We ran r²SCAN on an O atom (bonded to 2 In and 1 Ga; 2.72 Å from the defect) at an O vacancy (charge +2; the missing O was bonded to 1 In and 2 Ga; nearest metals Ga at 1.8 Å, In at 1.9 Å, Ga at 2.9 Å, Ga at 3.2 Å and In at 3.7 Å) in amorphous In-Ga oxide (In:Ga = 1:1) (remark: not checked against measurements; a learned potential made the glass; without the cell's charged background, about 0.2 eV higher per unit of positive charge; with the core hole its sign may differ) and found that its ΔE_B(O 1s, initial state) with respect to the pristine-film O average is -0.06 eV and its initial-state O 1s core-level shift (CLS) from the same atom's binding energy in the pristine structure is 0.14 eV. We ran r²SCAN on an O atom (bonded to 1 Ga and 3 Zn; 3.54 Å from the defect) at interstitial H (charge -1; as a hydroxyl; nearest metals Zn at 2.3 Å, Zn at 2.4 Å, Zn at 2.6 Å, Zn at 2.7 Å and Ga at 3.0 Å) in amorphous Ga-Zn oxide (Ga:Zn = 1:2) (remark: not checked against measurements; a learned potential made the glass; metals trap two of the electrons, and in HSE06 such forms are almost never as stable as charge +1; includes a lasting rearrangement of the glass; without the cell's charged background, about 0.2 eV higher per unit of positive charge; with the core hole its sign may differ) and found that its ΔE_B(O 1s, initial state) with respect to the pristine-film O average is 0.41 eV and its initial-state O 1s core-level shift (CLS) from the same atom's binding energy in the pristine structure is 0.13 eV.